Computed values

Formula & Space group & System & Functional & Remark & Calculated Eg [eV] & observed \\
\hline
NaS & R3m & on the lattice of NaSe & TASK & - & 2.47 & - \\
Cr3N & P-6m2 & - & r2SCAN meta-GGA & doubtful & 0.00 & - \\
AgLaO2 & R-3m & - & HSE06 hybrid DFT & - & 4.21 & - \\
AuHg2GaS4 & I-42m & - & HSE06 hybrid DFT & - & 0.56 & - \\
Mg2MnHf3Ir6 & Immm & - & r2SCAN+rVV10 & - & 0.00 & - \\
AgCuCdSnSe4 & I-4 & - & r2SCAN+rVV10 & - & 0.00 & - \\
MgCu2HfTe4 & I-42m & - & optB88-vdW & - & 0.94 & - \\
LiBrF6 & R-3m & - & HSE06 hybrid DFT & doubtful: two programs disagree under PBEsol & 4.80 & - \\
sphalerite zinc selenide & - & - & HSE12s & - & 2.63 & band gap 2.6 eV (300 K) \\
Nb2Pd & I4/mcm & - & HSE06 hybrid DFT & - & 0.00 & - \\
Hf3S2Se3Te & P3m1 & -1.6% (0001) biaxial strain & optB88-vdW & - & 0.00 & - \\
Sc2AlN3 & I4/mmm & +1% (001) biaxial strain & PBE0 & - & 2.04 & - \\
BaSrPBr & R3m & - & DD-r2SCANH & - & 2.72 & - \\
CaPtBi2 & P-6m2 & - & HSE06 hybrid DFT & - & 0.00 & - \\
perovskite potassium zinc fluoride & - & pressurized to 15 GPa & HSE06 hybrid DFT & - & 6.76 & - \\
AgAlGeSe2S2 & C2 & - & DFT (PBEsol) & - & 1.64 & - \\
Ti3C2V & P6_3/mmc & - & HSE06 hybrid DFT & - & 0.00 & - \\
GdIr & P63/mmc & - & HISS & - & 0.00 & - \\
Cs2KOBr & P4/mmm & same cell size and shape as Cs2KOI & HSE06 hybrid DFT & - & 1.47 & - \\
RbScO2 & I-42d & at 3 GPa & r2SCAN+D3(BJ) & - & 4.53 & - \\
Ba3Ga3Ge2SbO14 & P321 & - & DFT (PBEsol) & - & 3.16 & - \\
theta-manganese mononitride & - & [110] axis strained uniaxially by -1.5% & r2SCAN+rVV10 & - & 0.00 & - \\
Mg2CdZnSe4 & Cm & -0.8% (001) biaxial strain & HSE06 hybrid DFT & - & 2.60 & - \\
half-Heusler HfRhAs & - & - & HSE06 hybrid DFT & - & 1.05 & - \\
Na3Li5Te4 & P-43m & - & HSE06 hybrid DFT & - & 3.45 & - \\
MgZnO2 & P3m1 & superlattice with 4/4 periodicity & r2SCANh & - & 2.65 & Mg0.5Zn0.5O (alloy): band gap 4.5 eV (film, metastable solid solution) \\
Pb2Zn3Se4Te & R3m & - & r2SCANh & - & 0.75 & - \\
Sc3Al2N5 & C2/m & - & HISS & - & 2.31 & - \\
ScTiCu4GaAl & P4/mmm & - & DFT (PBEsol) & - & 0.00 & - \\
MgY2SiO6 & R-3 & - & DFT (PBEsol) & - & 5.21 & - \\
cesium lead iodide & I4/mcm & - & HSE06 hybrid DFT & - & 2.07 & - \\
Nb3W2Mo & P2/m & - & LDA (VWN) & - & 0.00 & - \\